Computed values

PET-OMat-S (machine-learned potential) run on FeAl4 in I4/m finished: C44 = 42.48 GPa, Hill-averaged Poisson ratio = 0.326, aggregate compressional wave velocity VP = 6.813 km s⁻¹, isotropic aggregate VS = 3.462 km s⁻¹, θD from elastic constants = 477.5 K
MACE-MPA-0 (machine-learned potential) run on Hf2PdNi3Al2 in P3m1 finished: C44 = 59.37 GPa, Hill-averaged Poisson ratio = 0.317, aggregate compressional wave velocity VP = 5.090 km s⁻¹, isotropic aggregate VS = 2.636 km s⁻¹, θD from elastic constants = 355.1 K
MACE-MPA-0 (machine-learned potential) run on rhombohedral Ga6O in R-3m, No. 166 finished: C44 = 16.93 GPa, Hill-averaged Poisson ratio = 0.281, aggregate compressional wave velocity VP = 3.777 km s⁻¹, isotropic aggregate VS = 2.086 km s⁻¹, θD from elastic constants = 249.9 K
r2SCAN meta-GGA run on cubic Laves phase HfCo2 finished: C44 = 105.7 GPa, largest single-site spin moment (m_max) = 1.327 μB, Hill-averaged Poisson ratio = 0.288, aggregate compressional wave velocity VP = 5.038 km s⁻¹, isotropic aggregate VS = 2.748 km s⁻¹, θD from elastic constants = 382.0 K [measured: Debye temperature 368 K (from elastic constants)]
PET-OMat-S (machine-learned potential) run on tetragonal Mn2Cu3Al in P4mm, No. 99 finished: C44 = 99.07 GPa, Hill-averaged Poisson ratio = 0.319, aggregate compressional wave velocity VP = 4.932 km s⁻¹, isotropic aggregate VS = 2.542 km s⁻¹, θD from elastic constants = 362.1 K
PET-OMat-S (machine-learned potential) run on rhombohedral Ga4B3N7 in R3m, No. 160 finished: C44 = 110.3 GPa, Hill-averaged Poisson ratio = 0.314, empirical-model Hv = 13.81 GPa, aggregate compressional wave velocity VP = 8.006 km s⁻¹, isotropic aggregate VS = 4.168 km s⁻¹, θD from elastic constants = 662.2 K
EAM (force field) run on tetragonal Zr5Cu3 in P4/mmm, No. 123 finished: C44 = 63.40 GPa, Hill-averaged Poisson ratio = 0.279, aggregate compressional wave velocity VP = 4.819 km s⁻¹, isotropic aggregate VS = 2.668 km s⁻¹, θD from elastic constants = 331.4 K
DFT (PBEsol) run on Cu4GeTe5 in R-3m finished: C44 = 44.91 GPa, Hill-averaged Poisson ratio = 0.332, aggregate compressional wave velocity VP = 3.943 km s⁻¹, isotropic aggregate VS = 1.979 km s⁻¹, θD from elastic constants = 241.1 K